Simulation summary

* orthorhombic Ni<sub>3</sub>Ta in Pmmn, -3.6% uniaxial deformation along [001], cell otherwise fixed: PBEsol electronic density of states near the Fermi level (within about 0.2 eV) 0.600 states/eV per atom, strain energy 20.90 meV atom⁻¹, tension-positive uniaxial stress -16.08 GPa
* orthorhombic AlB<sub>3</sub>N<sub>2</sub>Sb<sub>2</sub> in Pmm2: LDA electronic density of states near the Fermi level (within about 0.2 eV) 0.325 states/eV per atom